## regular-density glassy SiO2 (structure created by bond switching), one HCl molecule, at the bottleneck of one simulation cell, centered 2.49 Å from the nearest atom of the unperturbed glass, shortest guest–host contact H···O 2.55 Å
transition-state theory on r²SCAN+rVV10 results
remark: not checked against measurements; the glass is a bond-switching model; the gas only turns or shifts at the saddle; the top is approximate, as no saddle converged; uncertain by an order of magnitude or more; a real film may be far more permeable
log10 P at 200 °C for that cell (dilute-gas permeability P in mol/(m·s·Pa)): -19.9
log10 P at 400 °C for that cell (dilute-gas permeability P in mol/(m·s·Pa)): -18.4
log10 P at 900 °C for that cell (dilute-gas permeability P in mol/(m·s·Pa)): -16.7

## MgAl2O4 glass, one Kr atom, at one cell's bottleneck, in a ring of 5 Al, 1 Mg and 6 O atoms, centred 1.3 Å from the nearest atom of the undisturbed glass, closest contact Kr to O 2.50 Å
transition-state theory on r²SCAN+rVV10 results
remark: not checked against measurements; a learned potential made the glass; bonds of the glass change; a lower path may be missing; uncertain by an order of magnitude or more; a real film may be far more permeable
log10 P at 25 °C for that cell (dilute-gas permeability P in mol/(m·s·Pa)): -110.7
log10 P at 200 °C for that cell (dilute-gas permeability P in mol/(m·s·Pa)): -75.2
log10 P at 400 °C for that cell (dilute-gas permeability P in mol/(m·s·Pa)): -57.1